First-principles data

Q: What does DFT-HSE06 give for Ti2PdZn (I4/mmm)?
A: The computed bandgap energy is 0.00 eV.

Q: What does DFT-HSE06 give for NbV3C4 (Pmmm) (remark: doubtful: it includes the strain energy of another functional's geometry)?
A: The heat of formation is -0.54 eV atom⁻¹.